DFT results

Formula & System & Method & Remark & Lowest principal value of the force dipole tensor at defect charge q = -1, Fermi level at the top of the valence band (positive when it dilates the crystal) [eV] & Intermediate principal value of the elastic dipole tensor (positive = expansive) for charge state -1, Fermi level at the VBM [eV] & P$_{max}$(q = -1, E$_{F}$ = E$_{VBM}$), largest eigenvalue of the elastic dipole tensor (positive = expansion) [eV] \\
\hline
ferroelectric orthorhombic HfO$_{2}$ & fluorine-for-oxygen substitution adjacent to an oxygen monovacancy ($\mathrm{F_{O}}$–$\mathrm{V_{O}}$), in its lowest form at each charge & HSE06 & not checked against measurements & -3.6 & 3.1 & 5.5 \\